- Co2RuTa(100) surface [I4/mmm, #139], thickness t = 5.5 Å: PBEsol vacuum work function 4.65 eV
- TaSn2S3Se3 [P3m1], neutral Ta vacancy, 36-atom cell: rVV10 electronic density of states near the Fermi level (within about 0.4 eV) 0.246 states/eV per atom
- PbZnS2 [P4/mmm, #123]: HSE06 (remark: doubtful: it includes the strain energy of another functional's geometry) PbS–ZnS mixing energy (Fm-3m endmembers as reference) 225.4 meV per atom
- Tl2CuAsO4 [P21]: LDA calculated width of the largest electronic gap close to EF 1.698 eV, calculated energy gap between occupied and unoccupied states 1.698 eV